Calculated properties

When tetragonal ZnMg4Se2Te3 [I-4m2] is calculated with MACE-MPA-0 (machine-learned potential), the lowest optical-branch frequency at the BZ center (negative for an imaginary mode) is 39.01 cm^-1.

When Ni2BiPO7 [Cm] (on the lattice of Ni2VPO7) is calculated with MACE-MPA-0 (machine-learned potential), the lowest optical-branch frequency at the BZ center (negative for an imaginary mode) is 34.39 cm^-1.

When hexagonal BaSb [P-62m] is calculated with DFT (PBEsol), the lowest optical-branch frequency at the BZ center (negative for an imaginary mode) is 52.30 cm^-1, the κ_l,avg (300 K) is 1.656 W/m·K, the 300 K lattice thermal conductivity (LTC) transverse to the c axis is 1.700 W/m·K, the κ_L,c(300 K) is 1.566 W/m·K and the Tr(κ_L)/3 at 300 K with zero isotopic mass variance is 1.659 W/m·K.

We ran DFT-LDA on rhombohedral Pb3Si2 [R-3m] and found that its lowest optical-branch frequency at the BZ center (negative for an imaginary mode) is 20.31 cm^-1.

We ran HSE06 hybrid DFT on AlBP2 [P3m1] and found that its lowest optical-branch frequency at the BZ center (negative for an imaginary mode) is 85.59 cm^-1.

We ran DFT (PBEsol) on tetragonal LiSrAs [P4/nmm] (at the lattice parameters of LiSrP) and found that its lowest optical-branch frequency at the BZ center (negative for an imaginary mode) is 96.49 cm^-1.

We ran DFT-LDA on tetragonal CaScSe2 [P4/mmm] and found that its lowest optical-branch frequency at the BZ center (negative for an imaginary mode) is 89.73 cm^-1.

We ran DFT-LDA on skippenite (Bi2Se2Te) and found that its lowest optical-branch frequency at the BZ center (negative for an imaginary mode) is 46.03 cm^-1.

We ran HSE06 hybrid DFT on infinite-layer CaCuO2 (under uniaxial strain of +1.5% in the [110] direction, other dimensions fixed) and found that its lowest optical-branch frequency at the BZ center (negative for an imaginary mode) is 162.0 cm^-1.

We ran PET-MAD-S 1.6 (machine-learned potential) on tetragonal YOsGe3 [I4mm] and found that its lowest optical-branch frequency at the BZ center (negative for an imaginary mode) is 81.61 cm^-1.

When tetragonal LiCd2GaS4 [I-42m] (-1.5% equibiaxial strain in (001)) is calculated with DFT (PBEsol), the lowest optical-branch frequency at the BZ center (negative for an imaginary mode) is 65.57 cm^-1.

When orthorhombic BaLaAgS2Se [Cmcm] is calculated with DFT (PBEsol), the lowest optical-branch frequency at the BZ center (negative for an imaginary mode) is 35.23 cm^-1, the orientationally averaged electronic relative permittivity ε_r,∞ is 6.661 and the directionally averaged long-wavelength refractive index is 2.581.